crystal; symmetry; case; method; result
hexagonal NbAu2 intermetallic; P6/mmm; Cd_Nb defect, 1 in 9; GGA-PBEsol; electronic DOS in a window of about ±0.4 eV centered on the Fermi energy 0.404 states/eV per atom
tetragonal MgYSn2 intermetallic; P4/mmm; Li_Mg defect, 1 in 8; GGA-PBEsol; electronic DOS in a window of about ±0.4 eV centered on the Fermi energy 0.482 states/eV per atom
monoclinic Sn3Ge4 (tin germanide); C2/m; -; GGA-PBEsol; electronic DOS in a window of about ±0.4 eV centered on the Fermi energy 0.080 states/eV per atom
antiperovskite MgCo3C; -; -; HISS; "electronic DOS in a window of about ±0.4 eV centered on the Fermi energy 0.462 states/eV per atom; spin polarization ratio near the Fermi energy -81.53 %; largest local magnetic moment (spin contribution) 1.959 μB"
monoclinic HfNb2Ti3C6 (hafnium niobium titanium carbide); C2/m; Vac_C⁰ defect (site 2 of 2), 36-atom cell; r2SCAN+SOC; electronic DOS in a window of about ±0.4 eV centered on the Fermi energy 0.249 states/eV per atom
orthorhombic Sr4Ga3Ge (strontium gallium germanide); Pmm2; -; GGA-PBEsol; electronic DOS in a window of about ±0.4 eV centered on the Fermi energy 0.690 states/eV per atom
BaMgAg2In; I-4m2; -; HLE17; electronic DOS in a window of about ±0.4 eV centered on the Fermi energy 0.567 states/eV per atom
MgY2Zn3; P-3m1; -; HISS; electronic DOS in a window of about ±0.4 eV centered on the Fermi energy 0.391 states/eV per atom